DFT results

DFT (PBEsol) predicts that the orthorhombic HfTiSi2 (010) surface [#26] (10.2 Å thick film) has a surface energy γ of 2.6 J/m2.
DFT (PBE) gives the c-BAs (110) surface (15.3 Å thick film) a surface energy γ of 1.5 J/m2.
DFT (PBE) predicts that the monoclinic HfTiO4 (001) surface [#13] (5.1 Å thick film) has a surface energy γ of 1.0 J/m2.
DFT (PBEsol) gives the (10-10) surface of Hf3As2S3 [P-62m] (18.5 Å film) a surface energy γ of 1.6 J/m2.
PET-OMat-S+D3(BJ) (machine-learned potential) predicts that the monoclinic GeSi2N4 (010) surface [#11] (4.5 Å thick film) has a surface energy γ of 2.8 J/m2.
DFT (PBEsol) predicts that the (111) surface of antifluorite Be2B [Fm-3m] (13.2 Å film) has a surface energy γ of 2.1 J/m2.
DFT (LDA) gives the (010) surface of Ge2STe [Cm] (11.9 Å film) a surface energy γ of 0.4 J/m2.
DFT (PBE) gives the D0a TaNi3 (100) surface (6.4 Å thick film) a surface energy γ of 2.2 J/m2.
DFT (PBE) predicts that the monoclinic TiVO4 (010) surface [#7] (9.1 Å thick film) (remark: doubtful: it includes the strain energy of another functional's geometry) has a surface energy γ of 0.6 J/m2.
PW91 gives the (11-20) surface of InAlAsSb [R3m] (6.5 Å film) (remark: doubtful: it includes the strain energy of another functional's geometry) a surface energy γ of 0.5 J/m2.
DFT (PBE) predicts that the (001) surface of TiGeSi [C2/c] (6.5 Å film) (remark: doubtful: it includes the strain energy of another functional's geometry) has a surface energy γ of 1.6 J/m2.
DFT (PBE) gives the monoclinic W2Mo3 (100) surface [#12] (12.9 Å thick film) a surface energy γ of 3.0 J/m2.